Simulation summary

When an isolated Ru adatom at the A-type step (square microfacet) of Ru(0001), with every third edge site occupied by Mn is calculated with DFT-PBEsol (remark: the same calculation in r2SCAN+rVV10 missed its lab check on barriers; the added element's arrangement is assumed), the hopping activation energy along the base of the step is 1.413 eV, the descent saddle-point energy for the hop mechanism, relative to the upper-edge adsorption site is 0.955 eV, the additional step-edge barrier for hopping down, taken as descent saddle energy minus terrace saddle energy is 0.395 eV, the step-descent barrier by exchange, from the upper step edge is 0.389 eV and the Schwoebel barrier for exchange at the step edge (descent saddle less terrace saddle) is -0.171 eV.